According to PBE0-D3(BJ)//ωB97X-D3(BJ), the reactant complex of the gas-phase ligand exchange SiH3N(CH3)2 + Al(C2H5)3 → SiH2(CH2CH3)(N(CH3)2) + AlH(C2H5)2 (multiplicity: singlet) (remark: not checked against measurements) has an enthalpy at 298 K relative to the separated reactants of -88.9 kJ/mol. At the ωB97M-V//ωB97X-D3(BJ) level, the reactant complex of the gas-phase protolysis Rh(acac)(cod) + HCOOH → Rh(HCOO)(cod) + Hacac (singlet; Hacac: acetylacetone (enol), acac: acetylacetonate, cod: 1,5-cyclooctadiene) (remark: not checked against measurements) shows an enthalpy at 298 K relative to the separated reactants of -40.2 kJ/mol. At the PW6B95-D3(BJ)//ωB97X-D3(BJ) level, the product complex of the gas-phase ligand exchange TaF5 + Al(CH3)3 → Ta(CH3)F4 + Al(CH3)2F (singlet) (remark: not checked against measurements) shows an enthalpy at 298 K relative to the separated reactants of -143.7 kJ/mol. At the ωB97M-V//ωB97X-D3(BJ) level, the reactant complex of the gas-phase ligand exchange InF3 + SiH2Cl2 → InClF2 + SiH2ClF (singlet) (remark: not checked against measurements) shows an enthalpy at 298 K relative to the separated reactants of -60.6 kJ/mol.